DFT results

compound	system	method	remark	mean phonon-defect scattering rate τ⁻¹ at a frequency of 2 THz [ns⁻¹]	mean phonon-defect scattering rate τ⁻¹ at a frequency of 3 THz [ns⁻¹]	mean phonon-defect scattering rate τ⁻¹ at a frequency of 4 THz [ns⁻¹]	mean phonon-defect scattering rate τ⁻¹ at a frequency of 6 THz [ns⁻¹]	mean phonon-defect scattering rate τ⁻¹ at a frequency of 8 THz [ns⁻¹]	mean phonon-defect scattering rate τ⁻¹ at a frequency of 12 THz [ns⁻¹]
rock salt magnesium monoxide	point defect Pb_Mg, N_defect = 1E+20 cm-3, zero defect charge	PBEsol (partly with r2SCAN force constants) + T-matrix and Boltzmann transport	the same calculation in r2SCAN missed its lab check	19	670	84	70	130	210